Simulation summary

* RhSe2 (space group Pnma), r2SCAN structure, axes b < c < a: r2SCAN (remark: it has a gap, or nearly one, in some functional, so may be no metal) ballistic conductance per area (across the (111) plane) 0.0477 ×10¹⁵ S/m²
* Tl₅La₃ (space group No. 63), r²SCAN geometry, b < a < c setting: PBEsol ballistic conductance per area (across the (001) plane) 0.261 ×10¹⁵ S/m², ballistic conductance per area (across the (100) plane) 0.256 ×10¹⁵ S/m², ballistic conductance per area (across the (010) plane) 0.219 ×10¹⁵ S/m², ballistic conductance per area (across the (110) plane) 0.237 ×10¹⁵ S/m², ballistic conductance per area (across the (101) plane) 0.255 ×10¹⁵ S/m², ballistic conductance per area (across the (011) plane) 0.250 ×10¹⁵ S/m²